DFT results

DFT (PBEsol) gives Hf2TiGeO8 (space group No. 3) (-1.5% uniaxial strain along [001]) a strain energy per atom of 1.024 meV atom⁻¹ and a tension-positive uniaxial stress of -1.627 GPa.